First-principles data

* amorphous InGaZnO4 (cooled at 270 K/ps), In atom (bonded to 5 O; 3.90 Å from the defect) at an O vacancy holding one H (charge +1; as H on metal; the missing O was bonded to 1 In and 2 Ga; nearest metals Ga at 1.8 Å, Ga at 2.0 Å, In at 2.5 Å, In at 3.2 Å and Zn at 3.2 Å): DFT (r2SCAN) (remark: not checked against measurements; a learned potential made the glass; includes a lasting rearrangement of the glass; without the cell's charged background, about 0.2 eV higher per unit of positive charge; with the core hole its sign may differ) In 1s binding energy shift without final-state effects, relative to the In average in the defect-free film 0.38 eV, In 1s BE shift (initial state only, same atom, defective minus pristine) 0.48 eV